compound  symmetry  system  functional  remark  ω_max(Γ) [cm^-1]  lab value
Li4BN2Cl  P4/mmm  -  PET-OMat-S (machine-learned potential)  without LO-TO splitting  1653  -
rutile (titanium(IV) oxide)  -  -  DFT-PBEsol  without LO-TO splitting  793  highest zone-centre phonon 826 cm⁻¹ (rutile, B2g, highest Raman-active mode)
Zn2PBr  P-6m2  -  SevenNet-0 (machine-learned potential)  without LO-TO splitting  214  -
RuMoWTiO8  Pm  -  PET-OMat-S (machine-learned potential)  doubtful: it relaxed to a cell whose proportions differ from the given one's by over 8%; without LO-TO splitting  780  -
zinc-blende Sn0.5Ge0.5  -  at 4 gigapascals  DFT (LDA)  without LO-TO splitting  257  -
ordered PbSe0.5Te0.5  P-4m2  -  DFT-PBEsol  without LO-TO splitting  122  -
bismuth oxysulphide (Bi2O2S)  I4/mmm  constrained to the Bi2O2Se lattice  PET-MAD-S 1.6 (machine-learned potential)  without LO-TO splitting  428  -
TlSbI4  Cmmm  -  DFT-PBEsol  without LO-TO splitting  148  -
ordered Ge0.5Sn0.5S2  I-4  -  MACE-MPA-0 (machine-learned potential)  without LO-TO splitting  353  -
TiNb2TaC4  P2/m  +1.2% uniaxial strain along [010]  DFT-PBEsol  without LO-TO splitting  719  -
Bi5AsSe3Te3  P3m1  -  r²SCAN+rVV10  without LO-TO splitting  186  -
SnSi5  P3m1  -  PBE+rVV10L  without LO-TO splitting  479  -